Computed values

Crystal	Space group	System	Theory	Remark	Result	observed
orthorhombic MgNi₃P₂	Pmmn, #59	-	DFT-r2SCAN	-	magnetic moment per atom 0.0 μ_B/atom	-
hexagonal C₆Nb	P6/mmm, #191	double counting: fixed, bands: pbesol, kelvin: 600	PBEsol+DMFT at 600 K with a fixed double counting, paramagnetic	-	paramagnetic DMFT band gap 0.0 eV; m*/m_band (DMFT) 1.60; electronic specific heat coefficient γ per formula unit from dynamical mean-field theory 12.2 mJ/(mol K²); maximum persistent local moment μ_loc (one Cartesian component, paramagnetic DMFT) 0.50 μB; max. local √⟨m_z²⟩ (DMFT) 1.68 μB	-
monoclinic OScSr	P2/m, #10	-	DFT-PBEsol	-	formation enthalpy -2.0 eV/atom	-
trigonal GeLi₂Mn₃O₆	P3̄1m, #162	-	r2SCAN+U	-	magnetization allowing for noncollinear spins 0.00 T; net moment per magnetic atom from an unconstrained noncollinear calculation 0.00 μB	-
(001)-oriented triclinic Bi₂O₉Ra₄ surface	P1̄, #2	-	DFT-r2SCAN	may be polar	surface energy σ 0.8 J m⁻²	-
rhombohedral CrNb₆O₇	R3̄, #148	-	DFT-r2SCAN	-	highest magnetic moment on any atom 2.10 μB; magnetization 0.00 T; abs(P(EF)) 0.00 %; energy by which FM order is favored over the best competing order -15 meV per magnetic atom	-
monoclinic IrS₃Sc	C2/m, #12	-	r2SCAN+rVV10	-	formation enthalpy -1.3 eV/atom	-
tetragonal Nb₂O₃V	P4/mmm, #123	double counting: following, bands: pbesol, kelvin: 600	PBEsol+DMFT at 600 K, paramagnetic	-	paramagnetic DMFT band gap 0.0 eV; maximum persistent local moment μ_loc (one Cartesian component, paramagnetic DMFT) 1.58 μB; max. local √⟨m_z²⟩ (DMFT) 2.18 μB	-
PmBr3	R-3	-	r2SCAN+rVV10	4f moments left out	magnetic moment per atom 0.0 μ_B/atom	-
Al7C	R-3m	-	DFT-r2SCAN	-	magnetic moment per atom 0.0 μ_B/atom	-
Ga5Si	C2/c	-	DFT-r2SCAN	-	formation enthalpy 0.2 eV/atom	-
monoclinic Bi₂O₄Sr	C2, #5	-	optB86b-vdW	-	magnetic moment per atom 0.0 μ_B/atom	-
alpha-bismuth telluride	-	-	optB86b-vdW	-	mass per unit volume 7.66 g cm⁻³; signed distance to the hull of all other phases (positive above) -55 meV/atom	density 7.7 g/cm³ (300 K)
(401)-oriented orthorhombic Al₄CoFe₃ surface	Cmmm, #65	-	DFT-r2SCAN	-	surface energy σ 2.0 J m⁻²	-
orthorhombic CoMgMo	Imma, #74	-	DFT-r2SCAN	-	highest magnetic moment on any atom 1.41 μB; magnetization 0.00 T; abs(P(EF)) 0.00 %; energy by which FM order is favored over the best competing order -31 meV per magnetic atom	-
orthorhombic GaGe₃N₅	Pna2₁, #33	-	DFT-r2SCAN	-	mass per unit volume 5.35 g cm⁻³; cohesive energy 4.49 eV/atom	-